First-principles data

GGA-PBEsol predicts that Y2AuZn in P4/mmm has a calculated bandgap energy of 0.00 eV.
r²SCAN predicts that NaBa₂SbO in P4/mmm, no. 123 has a lattice parameter a of 5.397 Å, a lattice parameter c of 4.924 Å, a D_calc of 5.040 g/cm³ and an average distance from each atom to its closest neighbor of 2.795 Å.
Experimentally, unstrained SiC (3C, F-43m) has a smallest direct gap of 6.0 eV (298 K). HSE predicts that carborundum (SiC) in P-6m2, no. 187 (-3% uniaxial strain parallel to [0001]) has a calculated minimum direct energy gap of 2.737 eV.
Experiment gives LiReO4 (P-1) a density of 4.81 g/cm³. GGA-PBEsol gives lithium rhenate(VII) (LiReO₄) in I-4, no. 82 a D_calc of 2.810 g/cm³, an average distance from each atom to its closest neighbor of 1.774 Å, a lattice parameter a of 5.982 Å, a lattice parameter c of 8.492 Å and a mean Li-site bond distance (CN = 4) of 1.931 Å.
HSE predicts that ScTaAg₈ in P4/m, no. 83 has a calculated bandgap energy of 0.00 eV.
PET-OMAD-S (machine-learned potential) predicts that AgCuSc₂S₄ in I-42m, no. 121 has a bulk modulus B_0 of 70 GPa.
r2SCAN+D3(BJ)-ATM+SOC gives Ag₃TaSSe₃ in R3m, no. 160 ((0001) biaxial strain, ε = -1.5%) a mean atomic volume of 28.4 Å3/atom.
SevenNet-0 (machine-learned potential) predicts that Ag₂ZnSiO₄ in I-42m, no. 121 has a lowest zone-centre optic mode frequency (negative when imaginary) of 40.35 cm-1.
GGA-PBEsol predicts that Sr3Mg2CoO6 in C2 has a mean atomic volume of 15.0 Å3/atom.
PET-OMat-S (machine-learned potential) predicts that ScAlSi in Cmcm, no. 63 has a ΔE_f of -0.56 eV per atom.
r2SCAN-L predicts that KGeO₃ in P4mm, no. 99 (using the KSnO₃ cell parameters) (remark: doubtful: the average over energy may be far from the value at the Fermi level itself, and can even change the other way) has an electronic density of states near the Fermi level (within about 0.2 eV) of 1.813 states/eV per atom.
HSE12s gives BaRh₂Sn in R-3m, no. 166 (-0.75% uniaxial strain parallel to [0001]) an electronic density of states near the Fermi level (within about 0.2 eV) of 0.332 states/eV per atom, an avg. Fermi velocity v_F of 6.629 10⁵ m/s, a total energy per atom referenced to zero strain of 0.232 meV/atom and a stress along the uniaxial loading direction (positive for tension) of -0.581 GPa.
PBEsol+D4 predicts that carbon monoxide (CO) in Pnma, no. 62 (remark: doubtful: it relaxed to a cell whose proportions differ from the given one's by over 8%) has a mean atomic volume of 22.7 Å3/atom.
GGA-PBEsol predicts that SrScIr₄ in F-43m, no. 216 has a ΔE_f of -0.41 eV per atom.
HISS+SOC gives Ti₃AuN₂ in P6₃/mmc, no. 194 an electronic density of states near the Fermi level (within about 0.4 eV) of 0.399 states/eV per atom.
r²SCAN predicts that ZrMoGe₄ in Cmmm, no. 65 has a ΔE_f of -0.18 eV per atom.
LDA gives Mo₆PtGa in Pm-3, no. 200 a calculated bandgap energy of 0.00 eV.
WC predicts that AlHfPd₂ in P4/mmm, no. 123 has an electronic density of states near the Fermi level (within about 0.2 eV) of 0.673 states/eV per atom and an avg. Fermi velocity v_F of 4.580 10⁵ m/s.
PET-MAD-S 1.6 (machine-learned potential) gives InGaAlN₃ in Cmc2₁, no. 36 a bulk modulus B_0 of 177 GPa.
MACE-MPA-0 (machine-learned potential) gives GdSc₄ in I4/mmm, no. 139 (remark: not the ground state) a ΔE_f of 0.06 eV per atom.
OFR2 predicts that Ca4HgO5 in I4/m has a calculated minimum direct energy gap of 1.858 eV.
TPSS gives Nb₂Mo₄IrGa in Pm, no. 6 an electronic density of states near the Fermi level (within about 0.2 eV) of 1.089 states/eV per atom.
LAK gives SrPb₂Bi in P4/mmm, no. 123 an electronic density of states near the Fermi level (within about 0.2 eV) of 0.600 states/eV per atom.
GGA-PBEsol predicts that Ba₂Cu₃ in R-3m, no. 166 (remark: doubtful) has an intrinsic resistivity at 300 K of 30.9 μΩ·cm.